Computed values

Q: What does PET-OMat-S (machine-learned potential) give for ordered Ta$_{0.5}$Nb$_{0.5}$Ru$_{2}$ (space group #164)?
A: The incompressibility is 257 GPa.

Task: estimate the DFT-PBEsol result for HT-PtTiGe (space group #62) (-0.75% isotropic strain within the (001) plane) (remark: doubtful: the average over energy may be far from the value at the Fermi level itself, and can even change the other way).
Answer: electronic density of states near the Fermi level (within about 0.4 eV) 0.451 states/eV per atom

Q: What does DFT-PBEsol give for In$_{3}$ZnCo$_{4}$ (space group #123)?
A: The V/N is 13.7 Å³ per atom.

Task: estimate the PET-OMAD-S (machine-learned potential) result for Hf$_{3}$Ta$_{5}$ (space group #123).
Answer: isotropic shear modulus μ (Hill approximation) 23.00 GPa, VRH Young's modulus 65.07 GPa, stiffness matrix element C11 144.5 GPa, stiffness matrix element C12 117.7 GPa, stiffness matrix element C13 118.1 GPa and stiffness matrix element C33 148.8 GPa